First-principles data

At the PBEsol level, CaPtGe2 in Immm (r2SCAN structure, axes a < b < c) shows a ballistic conductance per area (across the (001) plane) of 0.279 ×10¹⁵ S/m², a ballistic conductance per area (across the (100) plane) of 0.438 ×10¹⁵ S/m², a ballistic conductance per area (across the (010) plane) of 0.235 ×10¹⁵ S/m², a ballistic conductance per area (across the (110) plane) of 0.402 ×10¹⁵ S/m², a ballistic conductance per area (across the (101) plane) of 0.432 ×10¹⁵ S/m² and a ballistic conductance per area (across the (011) plane) of 0.254 ×10¹⁵ S/m². At the r2SCAN level, La2Ni3 in Cmce, orthorhombic (DFT-r2SCAN optimised structure, a0 < c0 < b0) shows a ballistic conductance per area (across the (111) plane) of 0.461 ×10¹⁵ S/m². According to r2SCAN, ScNi4Sn in F-43m (r2SCAN structure) has a ballistic conductance per area (across the (001) plane) of 0.477 ×10¹⁵ S/m², a ballistic conductance per area (across the (110) plane) of 0.508 ×10¹⁵ S/m² and a ballistic conductance per area (across the (111) plane) of 0.517 ×10¹⁵ S/m². According to r2SCAN + spin-orbit coupling, TiNiAs in Pnma, orthorhombic (geometry optimized at the r²SCAN level, axis convention b < a < c) has a ballistic conductance per area (across the (111) plane) of 0.330 ×10¹⁵ S/m². At the HSE06 level, Ni3Sn-type ZrNi3 (r2SCAN-optimized geometry) shows a ballistic conductance per area (across the (0001) plane) of 0.450 ×10¹⁵ S/m², a ballistic conductance per area (across the (10-10) plane) of 0.212 ×10¹⁵ S/m², a ballistic conductance per area (across the (11-20) plane) of 0.213 ×10¹⁵ S/m² and a ballistic conductance per area (across the (10-11) plane) of 0.348 ×10¹⁵ S/m². At the LAK level, IrIn2 in Fddd, orthorhombic (r²SCAN geometry, a < b < c setting) shows a ballistic conductance per area (across the (111) plane) of 0.553 ×10¹⁵ S/m². According to LAK, Hf3Sb in I-4 (r2SCAN structure) has a ballistic conductance per area (across the (001) plane) of 0.214 ×10¹⁵ S/m², a ballistic conductance per area (across the (100) plane) of 0.132 ×10¹⁵ S/m², a ballistic conductance per area (across the (110) plane) of 0.135 ×10¹⁵ S/m², a ballistic conductance per area (across the (101) plane) of 0.204 ×10¹⁵ S/m² and a ballistic conductance per area (across the (111) plane) of 0.197 ×10¹⁵ S/m². According to r2SCAN + spin-orbit coupling, Heusler Ni2HfAl in Fm-3m, cubic (r2SCAN-optimized geometry) has a ballistic conductance per area (across the (001) plane) of 0.663 ×10¹⁵ S/m², a ballistic conductance per area (across the (110) plane) of 0.761 ×10¹⁵ S/m² and a ballistic conductance per area (across the (111) plane) of 0.821 ×10¹⁵ S/m².